DFT results

| Crystal | Space group | Case | Functional | Remark | Result |
|---|---|---|---|---|---|
| YScSi2O7 | C2 | -2% biaxial strain in the (001) plane | CHGNet 0.3.0 (machine-learned potential) | - | E(ε) − E(0) 5.658 meV atom⁻¹; mean in-plane stress (negative in compression) -3.670 GPa |
| BaIn2 | P4/nmm | -4.5% uniaxial strain along [110] | r2SCAN | doubtful | E(ε) − E(0) 15.00 meV atom⁻¹ |